Simulation summary

With RPBE//r2SCAN+rVV10, we obtain for the reaction Et* + H* → C2H6 (ligand's removal by adsorbed hydrogen; following C2H6 → Et* + H*) on unpassivated Ru(0001) surface (1.01 nm² simulation cell) (remark: not checked against measurements) a ΔE to the non-interacting products (reaction energy) of -0.42 eV, an energy of reaction to the adsorbed products (desorption not included) of -0.07 eV and an energy required to desorb the gaseous product of -0.35 eV.
With r2SCAN+rVV10//rev-vdW-DF2, we obtain for the reaction Mo(CH2CHCH2)Cp(CO)2* + H* → MoCp(CO)2* + CH3CHCH2* on Mo(111) (remark: this method puts whole depositions too far uphill) a ΔE<sub>rxn</sub> (species adsorbed separately) of -1.33 eV.